Computed values

Br substituting for one Si atom at a depth of 0.5 Å in Si-terminated tetragonal MoSi₂(112), Br moves off-site on relaxation / rev-vdW-DF2 (remark: this method missed its lab check on pure metals) / energy to replace one silicon atom with bromine, referred to gaseous HBr less half a molecule of H₂ and to solid silicon: -0.53 eV / energy of segregation from the corresponding site 4.4 Å deep to this site (negative if favorable): -4.02 eV
Mg in place of one Si atom 0.6 Å below the Si-terminated C54-TiSi2(111) surface, axes a < b < c, Mg relaxes off the site / rev-vdW-DF2 (remark: this method missed its lab check on pure metals; the clean surface is partly reconstructed) / substitution energy of Mg for Si relative to bulk Mg and bulk Si: 0.65 eV / energy of segregation from the corresponding site 4.4 Å deep to this site (negative if favorable): -0.70 eV
single Ta_Rh defect on a site 0.7 Å under the stepped (211) surface of Rh / RPBE on rescaled rev-vdW-DF2 geometries (remark: the same calculation in rev-vdW-DF2 missed its lab check on pure metals) / substitution energy of Ta for Rh relative to bulk Ta and bulk Rh: -1.87 eV / energy of segregation from the corresponding site 4.5 Å deep to this site (negative if favorable): 0.00 eV
one Al atom filling a monovacancy 4.6 Å beneath the Mo(100) surface / r²SCAN+rVV10 on rescaled rev-vdW-DF2 geometries (remark: the same calculation in rev-vdW-DF2 missed its lab check on pure metals) / substitution energy of Al for Mo relative to bulk Al and bulk Mo: -0.16 eV
Sb in place of one Si atom 0.3 Å below the Ni/Si-terminated NiSi(111) surface, axes b < a < c / r²SCAN+rVV10 on rescaled rev-vdW-DF2 geometries (remark: the same calculation in rev-vdW-DF2 missed its lab check on pure metals) / E_form(Sb_Si) with respect to SbH₃(g) − 3/2 H₂(g) and solid Si: -1.77 eV / energy of segregation from the corresponding site 4.9 Å deep to this site (negative if favorable): -1.93 eV